a-TiO$_{2}$-Ta$_{2}$O$_{5}$ (32.5 mol% Ta$_{2}$O$_{5}$, balance TiO$_{2}$) by r²SCAN+rVV10 (remark: a learned potential made the glass) → density 6.017 g/cm³, Young's modulus 103 GPa, mean coordination of the cations 5.67, mean bond length 1.951 Å, formation energy -3.14 eV/atom
amorphous Hf55Lu34Al11 oxide by r²SCAN+rVV10 (remark: a learned potential made the glass) → density 8.657 g/cm³, Young's modulus 135 GPa, mean coordination of the cations 6.00, mean bond length 2.121 Å, formation energy -3.70 eV/atom
amorphous P$_{2}$O$_{5}$/La$_{2}$O$_{3}$-doped SiO$_{2}$ (15.6 mol% P$_{2}$O$_{5}$ and 4.2 mol% La$_{2}$O$_{3}$) by r²SCAN+rVV10 (remark: a learned potential made the glass) → density 2.610 g/cm³, Young's modulus 61.0 GPa, mean coordination of the cations 4.24, mean bond length 1.700 Å, formation energy -2.83 eV/atom
amorphous La$_{2}$O$_{3}$/B$_{2}$O$_{3}$-doped SiO$_{2}$ (12.7 mol% La$_{2}$O$_{3}$ and 8.5 mol% B$_{2}$O$_{3}$) by r²SCAN+rVV10 (remark: a learned potential made the glass) → density 3.294 g/cm³, Young's modulus 64.4 GPa, mean coordination of the cations 4.46, mean bond length 1.886 Å, formation energy -3.08 eV/atom
amorphous Si66Al22B12 oxynitride with 52% N by r²SCAN with HSE06's shift (remark: a learned potential made the glass) → computed Tauc gap 4.82 eV, refractive index at 633 nm 1.803
a-Ge$_{46}$Te$_{24}$As$_{17}$Se$_{13}$ by DFT-r2SCAN (remark: a learned potential made the glass) → static dielectric constant 22.2
amorphous Al52Si48 oxynitride with 47% N by r²SCAN with HSE06's shift (remark: a learned potential made the glass) → computed Tauc gap 5.01 eV, refractive index at 633 nm 1.814
a-Bi$_{2}$O$_{3}$-PbO (40.8 mol% Bi$_{2}$O$_{3}$, balance PbO) by r²SCAN+rVV10 (remark: a learned potential made the glass) → density 8.372 g/cm³, Young's modulus 30.5 GPa, mean coordination of the cations 4.47, mean bond length 2.287 Å, formation energy -1.23 eV/atom
a-Al$_{2}$O$_{3}$-SrO-HfO$_{2}$-SiO$_{2}$ (32.4 mol% SrO, 10.3 mol% HfO$_{2}$ and 10.3 mol% SiO$_{2}$, balance Al$_{2}$O$_{3}$) by DFT-r2SCAN (remark: a learned potential made the glass) → static dielectric constant 9.87
amorphous Co68B17Nb15 by DFT-r2SCAN (remark: a learned potential made the glass) → density 8.495 g/cm³, mean coordination 12.1, mean bond length 2.494 Å, formation energy -0.00205 eV/atom
a-Ta$_{2}$O$_{5}$-HfO$_{2}$-La$_{2}$O$_{3}$ (36.1 mol% HfO$_{2}$ and 14.8 mol% La$_{2}$O$_{3}$, balance Ta$_{2}$O$_{5}$) by DFT-r2SCAN (remark: a learned potential made the glass) → static dielectric constant 20.1
a-Al$_{2}$O$_{3}$-TiO$_{2}$-ZrO$_{2}$-HfO$_{2}$ (29.2 mol% ZrO$_{2}$, 22.2 mol% HfO$_{2}$ and 17 mol% Al$_{2}$O$_{3}$, balance TiO$_{2}$) by r²SCAN with HSE06's shift (remark: a learned potential made the glass) → computed Tauc gap 4.39 eV, refractive index at 633 nm 2.108
a-In$_{0.54}$Sn$_{0.26}$Zn$_{0.2}$O$_{1.53}$ by r²SCAN with HSE06's shift (remark: a learned potential made the glass) → refractive index at 633 nm 2.126
a-Si$_{0.61}$Ba$_{0.39}$O$_{0.87}$N$_{0.49}$ by r²SCAN with HSE06's shift (remark: a learned potential made the glass) → computed Tauc gap 4.36 eV, refractive index at 633 nm 1.801
a-Si$_{0.56}$B$_{0.44}$O$_{1.5}$N$_{0.19}$ by DFT-r2SCAN (remark: a learned potential made the glass) → static dielectric constant 3.76
a-SnO$_{2}$-Ga$_{2}$O$_{3}$-In$_{2}$O$_{3}$-ZrO$_{2}$ (22.8 mol% ZrO$_{2}$, 14.6 mol% Ga$_{2}$O$_{3}$ and 12 mol% In$_{2}$O$_{3}$, balance SnO$_{2}$) by DFT-r2SCAN (remark: a learned potential made the glass) → static dielectric constant 15.0
a-S$_{49.3}$Se$_{27.7}$Ge$_{23}$ by r²SCAN+D3 (remark: a learned potential made the glass) → formation energy -0.150 eV/atom
amorphous Ga50Sn50 oxide by r²SCAN with HSE06's shift (remark: a learned potential made the glass) → computed Tauc gap 2.59 eV, refractive index at 633 nm 2.005
a-Si$_{0.58}$B$_{0.42}$ (mass density 2.311 g cm⁻³) by r²SCAN+rVV10 (remark: a learned potential made the glass) → Young's modulus 141 GPa, mean coordination 4.62, mean bond length 2.087 Å, formation energy 0.305 eV/atom, pressure -2.7 GPa
amorphous ZrO$_{2}$/In$_{2}$O$_{3}$-doped SnO$_{2}$ (12.5 mol% ZrO$_{2}$ and 4.2 mol% In$_{2}$O$_{3}$) by r²SCAN+rVV10 (remark: a learned potential made the glass) → density 6.401 g/cm³, Young's modulus 121 GPa, mean coordination of the cations 5.90, mean bond length 2.082 Å, formation energy -1.96 eV/atom
amorphous Si21Sb13Te66 by r²SCAN+rVV10 (remark: a learned potential made the glass) → density 4.924 g/cm³, Young's modulus 18.6 GPa, mean coordination 2.63, mean bond length 2.662 Å, formation energy 0.0158 eV/atom
a-As$_{39}$Se$_{33}$Ge$_{17}$Sb$_{11}$ by r²SCAN with HSE06's shift (remark: a learned potential made the glass; this method failed a lab check: Tauc gap, between like materials) → computed Tauc gap 0.974 eV
amorphous Y$_{2}$O$_{3}$-doped SiO$_{2}$ (24.2 mol% Y$_{2}$O$_{3}$) by DFT-r2SCAN (remark: a learned potential made the glass) → static dielectric constant 8.80
a-Ge$_{47}$Te$_{36}$Si$_{17}$ by r²SCAN with HSE06's shift (remark: a learned potential made the glass) → refractive index at 1550 nm 4.288
a-Hf$_{0.67}$Si$_{0.27}$Zr$_{0.06}$O$_{2}$ by DFT-r2SCAN (remark: a learned potential made the glass) → static dielectric constant 13.4
a-B$_{77}$N$_{23}$ (mass density 2.198 g cm⁻³) by r²SCAN+rVV10 (remark: a learned potential made the glass) → Young's modulus 240 GPa, mean coordination 4.43, mean bond length 1.682 Å, formation energy -0.243 eV/atom, pressure -2.9 GPa
a-Si$_{0.56}$Y$_{0.44}$O$_{1.6}$N$_{0.12}$ by DFT-r2SCAN (remark: a learned potential made the glass) → formation energy -3.171 eV/atom
amorphous Ta43Hf32Al25 oxide by r²SCAN+rVV10 (remark: a learned potential made the glass) → density 7.364 g/cm³, Young's modulus 112 GPa, mean coordination of the cations 5.64, mean bond length 1.982 Å, formation energy -3.27 eV/atom
amorphous Si65Mg28Zr7 oxide by r²SCAN+rVV10 (remark: a learned potential made the glass) → density 2.740 g/cm³, Young's modulus 80.5 GPa, mean coordination of the cations 4.34, mean bond length 1.791 Å, formation energy -3.00 eV/atom
a-Ta$_{2}$O$_{5}$-TiO$_{2}$-TeO$_{2}$ (19 mol% Ta$_{2}$O$_{5}$ and 8.3 mol% TiO$_{2}$, balance TeO$_{2}$) by r²SCAN with HSE06's shift (remark: a learned potential made the glass) → computed Tauc gap 3.76 eV, refractive index at 633 nm 2.149
a-HfO$_{2}$-BaO (48 mol% BaO, balance HfO$_{2}$) by DFT-r2SCAN (remark: a learned potential made the glass) → static dielectric constant 15.7
a-Ge$_{0.1}$Se$_{0.9}$ by r²SCAN+rVV10 (remark: a learned potential made the glass) → density 4.217 g/cm³, Young's modulus 12.2 GPa, mean coordination 2.20, mean bond length 2.368 Å, formation energy 9.53e-05 eV/atom